- Na2BiSbO4 (space group C2): HSE06 computed maximum bandgap in the neighbourhood of the Fermi energy 2.029 eV, computed HOMO-LUMO energy gap ΔEHL 2.029 eV
- NbVO5 (space group Pnma), C substituting for O (site 3 of 4), 1 in 20: r²SCAN+rVV10 computed maximum bandgap in the neighbourhood of the Fermi energy 1.297 eV, computed HOMO-LUMO energy gap ΔEHL 1.297 eV
- SnS2 (space group I4_1/amd), point defect Lu_Sn, 1 in 8: HSE06 computed maximum bandgap in the neighbourhood of the Fermi energy 1.660 eV, computed HOMO-LUMO energy gap ΔEHL 0.000 eV; vs experiment: undoped SnS2 (2H, P-3m1): band gap 2.2 eV (indirect)
- BaSr2GaO4F (space group I4/mcm), point defect P_O, 1 in 16: ωB97X (remark: doubtful) computed maximum bandgap in the neighbourhood of the Fermi energy 7.149 eV
- ordered W0.5Mo0.5Se0.5Te1.5, neutral point defect Mo_W in a sheet, 36-atom cell: HISS computed maximum bandgap in the neighbourhood of the Fermi energy 1.575 eV, computed HOMO-LUMO energy gap ΔEHL 1.575 eV
- Cs2CaH4 (space group I4/mmm), neutral Ca interstitial, 35-atom cell: PBEsol0 (remark: doubtful: the moment doesn't fit the electron count, so bands are partly filled on this k-mesh) computed maximum bandgap in the neighbourhood of the Fermi energy 3.514 eV, computed HOMO-LUMO energy gap ΔEHL 0.000 eV, cell spin magnetic moment 1 Bohr magnetons, max. atomic spin moment ms 0.130 Bohr magnetons
- Sn2Ge3STe4 (space group Cm): r²SCAN computed maximum bandgap in the neighbourhood of the Fermi energy 0.569 eV, computed HOMO-LUMO energy gap ΔEHL 0.569 eV
- keatite (SiO2) (space group P43212): PBEsol computed maximum bandgap in the neighbourhood of the Fermi energy 5.632 eV, computed HOMO-LUMO energy gap ΔEHL 5.632 eV; vs experiment: SiO2 (amorphous): band gap 8.8 eV (photoconductivity threshold taken as the gap)